Calculated properties

orthorhombic C1 Y3 in Immm, (010)-oriented surface, 9.9 Å slab / r2SCAN meta-GGA / surface energy γ: 0.85 J m-2
CsTlBr4 in P212121, Se substituting for Br (site 1 of 4), 3.12% Se / GGA-PBEsol / total spin magnetic moment of the cell: 1 Bohr magnetons / largest on-site spin moment: 0.443 Bohr magnetons